{"compound": "rock-salt HfN", "space_group": "Fm-3m", "system": "(001) surface, 20.4 Å film", "method": "GGA-PBE", "near-Fermi-level density of states (DOS, window half-width ≈ 0.2 eV) [states/eV per atom]": 0.325}
{"compound": "monoclinic GaAlO3", "space_group": "C2/m", "system": "(001) facet, 11.1 Å slab", "method": "SevenNet-0 (machine-learned potential)", "E_surf [J/m²]": 1.08}
{"compound": "hexagonal Ti4HgPbC2", "space_group": "P-6m2", "system": "neutral missing titanium atom (VTi) (site 1 of 2), supercell of 32 atoms", "method": "optB88-vdW", "near-Fermi-level density of states (DOS, window half-width ≈ 0.4 eV) [states/eV per atom]": 0.530}
{"compound": "CoRh2Ir", "space_group": "Pmm2", "method": "PET-OMat-S (machine-learned potential)", "heat of formation [eV/atom]": 0.02}
{"compound": "cubic Ta7Nb", "space_group": "Im-3m", "system": "tantalum-site titanium (TiTa) (next to 8 Ta), sublattice concentration 1/28", "method": "GGA-PBE", "ΔE_sub [eV]": 0.13}
{"compound": "B1 LaSb", "system": "(110) facet, 6.8 Å slab", "method": "GGA-PBE", "near-Fermi-level density of states (DOS, window half-width ≈ 0.2 eV) [states/eV per atom]": 0.544}
{"compound": "MoW2S3Te3", "system": "sheet", "method": "GGA-PBE", "remark": "doubtful", "ionization potential [eV]": 5.74}
{"compound": "trigonal CdMnTe2", "space_group": "P3m1", "system": "(11-20) facet, 6.8 Å slab", "method": "HSE", "remark": "not the ground state", "CBM depth below vacuum [eV]": 3.45}
{"compound": "cubic SnPb3Se4", "space_group": "Pm-3m", "method": "MACE-MPA-0 (machine-learned potential)", "remark": "doubtful: the cell and its end members may not have kept one structure", "excess enthalpy over a mechanical mixture of Fm-3m PbSe and Fm-3m SnSe [meV/atom]": 4.227}
{"compound": "MgHg3Zn2S6", "space_group": "P3m1", "system": "neutral S interstitial, 36-atom cell", "method": "HSE06@PBE", "computed widest band gap in the vicinity of the Fermi level [eV]": 1.255, "computed energy separation between the highest filled and lowest empty states [eV]": 1.255}
{"compound": "AlAs", "system": "(110) film, about 14 Å thick, with P for the outermost As", "method": "GGA-PBEsol", "ionization potential [eV]": 5.43}
{"compound": "tetragonal PbSnTe2", "space_group": "P4/mmm", "system": "(110) facet, 13.0 Å slab", "method": "HSE06@PBE", "computed direct gap Eg,dir [eV]": 1.074}
{"compound": "spinel ZnIn2O4", "space_group": "Fd-3m", "method": "revPBE+D3", "remark": "doubtful: it includes the strain energy of another functional's geometry", "heat of formation [eV/atom]": -1.54}
{"compound": "InP", "system": "(110) thin film, t ≈ 8 Å, outermost P atoms replaced with Sb", "method": "GGA-PBEsol", "CBM depth below vacuum [eV]": 3.73}
{"compound": "rhombohedral VCr2AlO6", "space_group": "R3", "method": "GGA-PBE", "remark": "not the ground state", "net spin moment [μ_B/atom]": 0.80}
{"compound": "Sb4SeTe5", "space_group": "P2/m", "system": "sheet, 3 layers", "method": "r²SCAN+D3(BJ)", "ionization potential [eV]": 4.79}